Calculated properties

SrZr2SnS6 (Pmn21)
functional: r2SCAN meta-GGA
total magnetic moment per atom: 0.00 μ_B/atom

Si3BrCl6 (R-3)
functional: r2SCAN+D4
total magnetic moment per atom: 0.00 μ_B/atom

LaAgAs (P4/nmm)
functional: r2SCAN meta-GGA
total magnetic moment per atom: 0.00 μ_B/atom

BaAu2Ge2 (P4/nmm)
functional: r2SCAN meta-GGA
total magnetic moment per atom: 0.00 μ_B/atom

ZnTh2HfP2N8 (P1)
functional: DFT (PBEsol)
total magnetic moment per atom: 0.00 μ_B/atom

Rb2CuFeCl6 (P-3m1)
functional: r2SCAN+rVV10
remark: the magnetic order is undecided
total magnetic moment per atom: 0.00 μ_B/atom

Ba4Bi2O (I4mm)
functional: DFT (PBE)
total magnetic moment per atom: 0.00 μ_B/atom

CsPdF3 (P63/mmc)
functional: HSE06 hybrid DFT
total magnetic moment per atom: 0.13 μ_B/atom

CuAuI4 (P42/mcm)
functional: r2SCAN+rVV10
total magnetic moment per atom: 0.00 μ_B/atom

V6AlP (Pm-3)
functional: DFT (PBE)
total magnetic moment per atom: 0.00 μ_B/atom

La3CrN3 (P63/m)
functional: r2SCAN meta-GGA
total magnetic moment per atom: 0.00 μ_B/atom

Ti3Co4Si4 (Immm)
functional: DFT (PBE)
total magnetic moment per atom: 0.00 μ_B/atom

NaPd3 (Pm-3m)
functional: DFT (PBE)
total magnetic moment per atom: 0.00 μ_B/atom

Pd5TlAs (P4/mmm)
functional: DFT (PBE)
total magnetic moment per atom: 0.00 μ_B/atom

K2Ni4P3 (Amm2)
functional: r2SCAN+rVV10
total magnetic moment per atom: 0.00 μ_B/atom

C4H10O3Se3 (P1)
functional: r2SCAN+D4
total magnetic moment per atom: 0.00 μ_B/atom